Calculated properties

We ran hybrid DFT (HSE06) on GaAl4P2As3 (space group I-4m2) (+0.75% uniaxial strain along [110]) and found that its calculated Eg^dir is 2.225 eV.